Simulation summary

When interstitial Ni in bixbyite In2O3 (Ia-3) (charge +2, 2 unpaired electrons) is calculated with r2SCAN meta-GGA, the on-site force constant of Ni (softest direction) is 10.9 eV/Å², the on-site force constant of Ni (intermediate direction) is 10.9 eV/Å² and the on-site force constant of Ni (stiffest direction) is 11.0 eV/Å².